DFT results

Calculations on free-standing 2H-WSe2 monolayer containing Ti_W beside V_Se with hybrid DFT (HSE06) (remark: not checked against measurements) yield a formation energy when neutral (from hcp Ti, bcc W and solid Se) of 2.10 eV.

With r²SCAN+rVV10, we obtain for (O2)_S in free-standing monolayer 2H-MoS2 (remark: a lower bound, as the guest's own compounds aren't counted; not checked against measurements) a ΔEf, neutral charge state, Mo-rich, O supplied by O2 gas of -3.28 eV and a ΔEf, neutral charge state, S-rich, O supplied by O2 gas of -1.89 eV.

With hybrid DFT (HSE06), we obtain for substitutional defect Co_S in an unsupported 2H-WS2 sheet one monolayer thick (remark: a hybrid suits the metal reservoir poorly; not checked against measurements) a formation energy when neutral (from hcp Co and α-S) of 3.65 eV.